1. free-standing (100) slab of polar orthorhombic (Pca21) HfO2 with 6 cation layers, polar axis c, 1×2 cell, bare, doped with 2 Lu for Hf and 1 O vacancy per 51 Å² cell, dopants in the outermost cation layer: PBEsol on r2SCAN+rVV10 geometries (remark: not checked against measurements; the doped film is only metastable) solution energy (taking up bixbyite Lu2O3 and giving off monoclinic HfO2) 0.149 eV per Lu, change on doping in the vacuum-level step (face near the dopants minus far face) -0.69 eV
2. free-standing (001) slab of polar orthorhombic (Pca21) ZrO2 with 6 cation layers, polar axis c, 1×2 cell, with 2 × (OH⁻ added on the positive face and H⁺ added on the negative face), doped with 2 Lu for Zr and 1 O vacancy per 53 Å² cell, dopants in the outermost cation layer at the polarization's positive face: r2SCAN on r2SCAN+rVV10 geometries (remark: not checked against measurements) solution energy (taking up bixbyite Lu2O3 and giving off monoclinic ZrO2) -0.019 eV per Lu
3. (0001) slab in vacuum with 7 cation layers cleaved from bulk wurtzite AlN (space group P6_3mc), 2×2 cell, with 3 × (OH⁻ added on the positive face and H⁺ added on the negative face), doped with 1 Lu for Al per 33 Å² cell, dopants in the outermost cation layer at the polarization's negative face: r2SCAN+rVV10 (remark: not checked against measurements) solution energy (taking up rock-salt LuN and giving off wurtzite AlN) 2.220 eV per Lu